Calculated properties

[HSE] Cu3AsSe3S (space group R3m): N(E) within ~0.4 eV of E_F = 0.197 states/eV per atom, ΔH_mix relative to Cu3AsS4 (P-43m) and Cu3AsSe4 (P-43m) = 5.491 meV/atom
[GGA-PBEsol] Zr6CdAg (space group Pm-3): minimum optical phonon frequency ω_min at the Γ point (imaginary modes negative) = 98.75 1/cm, electron-phonon mass enhancement parameter λ = 0.735, electron mean free path at 300 K = 2.745 nm
[MACE-MPA-0 (machine-learned potential)] MnCo5Pd2 (space group I4/mmm): elastic stiffness constant C44 = 113.6 GPa, ν_VRH = 0.280, isotropic aggregate V_P = 5.441 km s⁻¹, polycrystalline shear wave velocity = 3.007 km s⁻¹, Θ_D (elastic) = 430.3 K
[r2SCAN+SOC] CsBaGaCl6 (space group P312): average volume per atom = 37.1 Å³ per atom
[GAM] ZnCrF6 (space group R-3): maximum site-projected spin moment = 2.162 Bohr magnetons
[r2SCAN+D3(BJ)] BaYSe2F (space group P4/mmm): reciprocal of the direction-averaged inverse hole effective mass = 0.467 m_e
[rev-vdW-DF2] Pb3MgSnTe5 (space group R3m): E_f = -0.50 eV/atom
[HSE] La2SnSe4 (space group C2/m): theoretical lowest direct bandgap = 1.887 eV
[r²SCAN] Ba2Zn2SiPb (space group Amm2): average volume per atom = 30.0 Å³ per atom
[MACE-MPA-0 (machine-learned potential)] MgZrIrCo (space group F-43m): isotropic aggregate V_P = 4.801 km s⁻¹, polycrystalline shear wave velocity = 2.482 km s⁻¹, Θ_D (elastic) = 328.4 K
[GAM] LaIrNi (space group P-6m2): bulk elastic modulus = 92 GPa
[HSE] Rh3Pd3Zn3InGa2 (space group Cmm2) (remark: without LO-TO splitting): highest phonon wavenumber at q = 0 (without LO–TO splitting) = 232 1/cm
[r²SCAN] Zr2Pt2GaAs (space group I-42d), on the lattice of Zr2Pt2GaSb: average nearest-neighbour interatomic distance = 2.698 Å, mean distance between the arsenic site and the 4 closest atoms = 2.732 Å
[r²SCAN] Rh2AgGa3 (space group P4/mmm): E_f = -0.42 eV/atom
[r2SCAN50] ZrSn3S7Se (space group P3m1), +1.12% shear strain between [11-20] and [1-100]: theoretical lowest direct bandgap = 4.379 eV
[r²SCAN] YPt2Cu (space group I4/mmm): lattice constant a = 4.136 Å, lattice parameter c = 7.918 Å, theoretical density = 13.31 g/cm^3, average nearest-neighbour interatomic distance = 2.863 Å
[SevenNet-l3i5 (machine-learned potential)] NbCoGe (space group P6_3mc) (remark: without LO-TO splitting): highest phonon wavenumber at q = 0 (without LO–TO splitting) = 263 1/cm
[GGA-PBEsol] MgSiPAs (space group I2_12_12_1) (remark: doubtful): average ε_∞ = 9.560, average lattice thermal conductivity at 300 K = 11.01 W/(m·K), orientation-averaged phonon thermal conductivity at 300 K for isotopically pure material = 11.13 W/(m·K), n_∞ (orientational average) = 3.092
[HSE] Ti2IrSi5 (space group C222), on the lattice of Ti2IrAl5: N(E) within ~0.2 eV of E_F = 0.470 states/eV per atom
[vdW-DF-C09] AlInGa4P4Sb2 (space group P1): average volume per atom = 24.1 Å³ per atom
[TM] Sc2GaAl2N5 (space group I-4m2): theoretical lowest direct bandgap = 2.493 eV
[GGA-PBEsol] HfAuAl (space group P-6m2): minimum optical phonon frequency ω_min at the Γ point (imaginary modes negative) = 78.41 1/cm
[GGA-PBEsol] NaSmO2 (space group I4_1/amd): magnetization M = 1.25 μB per atom
[r²SCAN] PdAl2Se4 (space group P-42m): N(E) within ~0.2 eV of E_F = 0.671 states/eV per atom